Simulation summary

[DFT (PBEsol)] body-centered cubic tantalum(001) surface, t_film = 11.5 Å: average distance from each atom to its closest neighbor = 2.785 Å, film thickness measured between the outermost atomic centers = 9.547 Å, minimum atomic pair distance r_min = 2.738 Å
[DFT (PBE)] WGeSi(010) surface (Cmcm), t_film = 8.1 Å: average distance from each atom to its closest neighbor = 2.592 Å, film thickness measured between the outermost atomic centers = 7.193 Å, minimum atomic pair distance r_min = 2.491 Å
[DFT (PBEsol)] PdNiSi2 (P21), (001) surface, 9.3 Å film: average distance from each atom to its closest neighbor = 2.382 Å, film thickness measured between the outermost atomic centers = 7.311 Å, minimum atomic pair distance r_min = 2.326 Å
[DFT (PBE)] Ag2CuSn(100) surface (Pmn2_1), t_film = 7.1 Å: average distance from each atom to its closest neighbor = 2.837 Å, film thickness measured between the outermost atomic centers = 5.095 Å, minimum atomic pair distance r_min = 2.777 Å
[DFT (PBEsol)] zinc-blende iron mononitride(110) surface (F-43m), t_film = 16.2 Å (remark: doubtful): average distance from each atom to its closest neighbor = 1.784 Å, film thickness measured between the outermost atomic centers = 14.88 Å, minimum atomic pair distance r_min = 1.727 Å
[DFT (PBE)] SrZn2Si2(010) surface (Imm2), t_film = 6.6 Å: average distance from each atom to its closest neighbor = 2.653 Å, film thickness measured between the outermost atomic centers = 4.627 Å, minimum atomic pair distance r_min = 2.450 Å
[PBE+D3(BJ)] Bi2ScSbSe2Te4 (Pm), sheet, 1 layer: average distance from each atom to its closest neighbor = 2.890 Å, separation of the outermost nuclei along the surface normal = 7.284 Å, length of lattice vector a = 4.168 Å, length of lattice vector b = 7.288 Å
[DFT (PBE)] PbSiGe2 (R3m), (11-20) surface, 4.2 Å film: average distance from each atom to its closest neighbor = 2.497 Å, film thickness measured between the outermost atomic centers = 3.114 Å, minimum atomic pair distance r_min = 2.394 Å
[DFT (PBEsol)] MoSiO4(100) surface (Cmmm), t_film = 6.3 Å: average distance from each atom to its closest neighbor = 1.819 Å, film thickness measured between the outermost atomic centers = 5.971 Å, minimum atomic pair distance r_min = 1.660 Å
[DFT (PBEsol)] TiTaSi2(010) surface (P-6m2), t_film = 5.8 Å: average distance from each atom to its closest neighbor = 2.522 Å, film thickness measured between the outermost atomic centers = 4.423 Å, minimum atomic pair distance r_min = 2.502 Å
[DFT (PBE)] TiFeB2 (Pmn21), (100) surface, 7.5 Å film (remark: not the ground state): average distance from each atom to its closest neighbor = 1.974 Å, film thickness measured between the outermost atomic centers = 6.242 Å, minimum atomic pair distance r_min = 1.768 Å
[DFT (PBE)] OsRuAs4 (P2/m), (110) surface, 10.6 Å film: average distance from each atom to its closest neighbor = 2.426 Å, film thickness measured between the outermost atomic centers = 8.720 Å, minimum atomic pair distance r_min = 2.382 Å
[DFT (PBE)] Pd5Cu2(100) surface (C2/m), t_film = 16.4 Å: average distance from each atom to its closest neighbor = 2.643 Å, film thickness measured between the outermost atomic centers = 15.27 Å, minimum atomic pair distance r_min = 2.607 Å
[DFT (PBE)] MoRu(11-20) surface (P-6m2), t_film = 8.3 Å: average distance from each atom to its closest neighbor = 2.594 Å, film thickness measured between the outermost atomic centers = 6.662 Å, minimum atomic pair distance r_min = 2.555 Å
[DFT (PBEsol)] Au2O3 (Fdd2), (010) surface, 6.4 Å film: average distance from each atom to its closest neighbor = 1.965 Å, film thickness measured between the outermost atomic centers = 5.175 Å, minimum atomic pair distance r_min = 1.945 Å
[DFT (PBE)] lanthanum yttrium oxide (LaYO3) (P3m1), (11-20) surface plane, t_film = 3.8 Å: average distance from each atom to its closest neighbor = 2.176 Å, film thickness measured between the outermost atomic centers = 2.515 Å, minimum atomic pair distance r_min = 2.144 Å